First-principles data

Within optB86b-vdW, PbF2 [P41212] is found to have a calculated band gap of 4.27 eV. Experiment gives PbF2 (phase not stated) a band gap of 5.8 eV (300 K).
Within r²SCAN, ordered Ti0.5Zr0.5N [P4/mmm] is found to have a lattice constant a of 3.139 Å and a lattice constant c of 4.433 Å.
Al replacing Si (site 2 of 5) in Si5CGe4 [R3m] (1 in every 15 substituted) was studied in PBEsol, where its lattice constant a equals 3.758 Å, its lattice constant c equals 46.81 Å, its mean distance from the doped site to its 4 nearest neighbours equals 2.409 Å and its change in volume per atom equals 0.507 %.
The (110) surface of antifluorite K2PtCl6 [Fm-3m] (6.9 Å film) was studied in PBE0@PBE, where its calculated band gap equals 4.27 eV.
Within PBE, RuNiGe2(100) surface [P2_1] (4.7 Å thick layer) is found to have a surface energy of 1.32 J/m².
CdZnSn2O6 [R3] was studied in PBE (remark: doubtful), where its mean electronic relative permittivity equals 5.019 and its long-wavelength refractive index (mean over directions) equals 2.240.
Within r2SCAN+SOC, PtCuAl4 [R-3m] (remark: doubtful: it includes the strain energy of another functional's geometry) is found to have a formation energy of -0.59 eV per atom.
WMn2B4(010) surface [Immm] (7.7 Å thick layer) was studied in r²SCAN, where its work function equals 5.04 eV.
The (001) surface of V4GaS8 [F-43m] (14.4 Å film) was studied in r²SCAN, where its density of states within about 0.2 eV of the Fermi level equals 0.133 states/eV per atom, its spin polarisation near the Fermi level equals -92.48 % and its largest spin moment on one atom equals 1.448 μB.
A sheet of InGaS2 was studied in LDA (remark: doubtful: the cell and its end members may not have kept one structure), where its energy of mixing from InS and GaS as such sheets equals 9.258 meV/atom.
Sc2InAlN4 [Pmm2] was studied in PBEsol, where its calculated band gap equals 1.19 eV.
CaCu5-type LaCu5 [P6/mmm] was studied in LDA, where its volume equals 14.9 Å³ per atom.
Within PET-OMAD-S (machine-learned potential), PbSi7(11-20) surface [R3m] (9.9 Å thick layer) is found to have a surface energy of 1.09 J/m².
orthorhombic RuB2 was studied in LDA, where its density of states within about 0.4 eV of the Fermi level equals 0.241 states/eV per atom.
Ti2O3(0001) surface [R-3c] (4.6 Å thick layer) was studied in PBE (remark: doubtful: it includes the strain energy of another functional's geometry), where its surface energy equals 1.15 J/m².
Within PBEsol, Ti(110) surface [Fm-3m] (14.3 Å thick layer) is found to have a work function of 3.39 eV. When Ti (P63/mmc) is measured, the work function is 4.16 eV (mean of literature values).